Computed values

1. tin in place of indium plus added hydrogen close to where amorphous Al2O3 meets the (001) surface of bixbyite-phase In2O3, 0.9 Å into the bixbyite In2O3 from interface 1: HISS (remark: one site in one model; the passivant doesn't stay bonded at the defect; its depth differs with its charge; not checked against measurements) binding energy of H relative to a free H atom (positive if bound), charge state +1 before and after binding -0.50 eV